Calculated properties

We ran ωB97M-V with measured sublimation enthalpies on the reaction Ru(EtCp)2(g) + 28 O3(g) → Ru(s) + 14 CO2(g) + 9 H2(g) + 28 O2(g) (remark: this method missed its lab check) and found that its 298 K reaction enthalpy is -109.87 eV.
When the reaction Ir(C2H4)2(acac)(g) + 47/2 H2O2(g) → Ir(s) + 9 CO2(g) + 31 H2O(g) (acac: acetylacetonate) is calculated with ωB97M-V with measured sublimation enthalpies (remark: this method missed its lab check), the 298 K reaction enthalpy is -77.73 eV.
We ran CCSD(T) with measured sublimation enthalpies on MoCl4(g) + 2 CH3CH2OH(g) → Mo(s) + 2 CH3CHO(g) + 4 HCl(g) and found that its 298 K reaction enthalpy is 0.85 eV.
We ran ωB97M(2) with measured sublimation enthalpies and rev-vdW-DF2's formation energy of the solid on the reaction 2 [AlI3]2(g) + 1/2 [ScI3]2(g) + 6 H2(g) → Al3Sc(s) + AlI3(g) + 12 HI(g) (remark: the same calculation in ωB97M-V missed its lab check) and found that its 298 K reaction enthalpy is 13.81 eV.
We ran ωB97M(2) with measured sublimation enthalpies and rev-vdW-DF2's formation energy of the solid on the reaction Mo((CH3)3CN)2(N(CH3)2)2(g) + 2 SiH4(g) → MoSi2(s) + 2 CH3C(CH2)CH3(g) + 2 CH3NCH2(g) + 6 H2(g) + N2(g) (remark: the same calculation in ωB97M-V missed its lab check) and found that its 298 K reaction enthalpy is 0.81 eV.
We ran ωB97M-V with measured sublimation enthalpies on the reaction Rh(acac)3(g) + 15/2 H2(g) → Rh(s) + 6 CO(g) + 9 CH4(g) (acac: acetylacetonate) (remark: this method missed its lab check) and found that its 298 K reaction enthalpy is -2.96 eV.
We ran ωB97M-V with measured sublimation enthalpies and rev-vdW-DF2's formation energy of the solid on the deposition of TiSi2(s) from Ti(CH3)Cl3(g) and 2 SiH3CH3(g), releasing 3 CH4(g) and 3 HCl(g) (remark: this method missed its lab check) and found that its 298 K reaction enthalpy is -0.26 eV.